Calculated properties

| Compound | Space group | Case | Method | Remark | Result | observed |
|---|---|---|---|---|---|---|
| 4H-silicon carbide | - | - | DFT (LDA) | - | calculated widest gap near the Fermi level 2.196 eV; calculated gap between filled and empty levels 2.196 eV | band gap 3.26 eV (4H, 300 K) |
| ordered Mg0.75Cd0.125Zn0.125O | C2/m | neutral O vacancy (V_{O}) (site 3 of 4), 32-atom cell | DFT-r2SCAN | - | calculated widest gap near the Fermi level 2.323 eV; calculated gap between filled and empty levels 2.323 eV | - |
| silver bismuth tungstate | C2/m | - | DD-r²SCANH | - | calculated widest gap near the Fermi level 4.364 eV; calculated gap between filled and empty levels 4.364 eV | - |
| Ca4Bi2O | I4/mmm | - | DFT-HSE06 | - | calculated widest gap near the Fermi level 1.452 eV; calculated gap between filled and empty levels 1.452 eV | - |
| Sr2AlBiO6 | P2_1/c | - | DD-RSH-CAM | doubtful | calculated widest gap near the Fermi level 3.834 eV | - |
| silver thioarsenate | Pmn2_1 | - | DFT-HSE06 | doubtful | calculated widest gap near the Fermi level 1.651 eV | - |
| ordered In0.25Al0.75As0.75Sb0.25 | C2 | neutral antisite As on the Al sublattice (As_{Al}) (next to 2 As and 2 Sb), 48-atom cell | DFT-HSE06 | - | calculated widest gap near the Fermi level 0.606 eV; calculated gap between filled and empty levels 0.433 eV | - |
| ordered AlTa0.5Nb0.5O4 | C2 | neutral Al vacancy (V_{Al}) (site 1 of 2), 24-atom cell | HSEsol | - | calculated widest gap near the Fermi level 1.885 eV; calculated gap between filled and empty levels 0.559 eV; net spin moment of the cell 3 μB; largest spin moment on one atom 0.717 μB | - |
| ordered Hg0.375Zn0.625S | Pm | - | DFT-HSE06 | - | calculated widest gap near the Fermi level 1.813 eV; calculated gap between filled and empty levels 1.813 eV | - |
| Cd3STe2 | Imm2 | Br substituting for S (Br_{S}), 1 in 5 | DFT-r2SCAN | - | calculated widest gap near the Fermi level 0.986 eV; calculated gap between filled and empty levels 0.000 eV | - |
| ordered Al2Ge0.5Si0.5O5 | Amm2 | neutral O vacancy (V_{O}) (site 2 of 6), 48-atom cell | HISS | - | calculated widest gap near the Fermi level 3.868 eV; calculated gap between filled and empty levels 3.868 eV | - |
| ordered In0.4Ga0.6As0.6Sb0.4 | Cm | neutral antisite Ga on the In sublattice (Ga_{In}), 30-atom cell | r²SCANh+SOC | - | calculated widest gap near the Fermi level 0.254 eV; calculated gap between filled and empty levels 0.254 eV | - |
| germanium disulfide | P4_2/nmc | Zn substituting for Ge (Zn_{Ge}), 1 in 8 | HSE06+D3(BJ) | - | calculated widest gap near the Fermi level 2.076 eV; calculated gap between filled and empty levels 0.000 eV | undoped GeS2 (phase not stated): band gap 3.4 eV |
| thortveitite (scandium disilicate) | - | Zn substituting for Sc (Zn_{Sc}), 1 in 6 | DFT-r2SCAN | - | calculated widest gap near the Fermi level 4.892 eV; calculated gap between filled and empty levels 0.000 eV | - |
| CsK2PdF5 | P4/mbm | neutral antisite K on the Cs sublattice (K_{Cs}), 36-atom cell | r²SCANh | - | calculated widest gap near the Fermi level 4.029 eV; calculated gap between filled and empty levels 4.029 eV | - |
| Sr4NiO6 | R-3c | - | DFT-HSE06 | doubtful | calculated widest gap near the Fermi level 2.904 eV | - |